Calculations on Hg2Zn4TeSSe4 (C2) with DFT (PBEsol) yield a hole effective mass (harmonic mean over directions) of 0.096 m0, a G_Hill of 22.31 GPa, an isotropic Young's modulus in the Voigt–Reuss–Hill (VRH) scheme of 59.42 GPa, a highest zone-center phonon frequency of the computed cell of 291.0 cm⁻¹, a mixing energy relative to HgZn2SSe2 and HgZn2TeSe2 in the Imm2 structure of 0.839 meV per atom and a polycrystalline Poisson's ratio ν (Hill average) of 0.332.

Calculations on NaGaH4 (F-43m, No. 216) with vdW-DF-cx yield a hole effective mass (harmonic mean over directions) of 0.785 m0.

With v2-sregTM, we obtain for InBiSe (P2_1/m, No. 11) a hole effective mass (harmonic mean over directions) of 0.448 m0.

With DFT (PBEsol), we obtain for NaInS2 (R3m, No. 160) a hole effective mass (harmonic mean over directions) of 0.727 m0, a G_Hill of 23.07 GPa, an isotropic Young's modulus in the Voigt–Reuss–Hill (VRH) scheme of 60.11 GPa, a C11 of 102.5 GPa and a C12 of 38.31 GPa.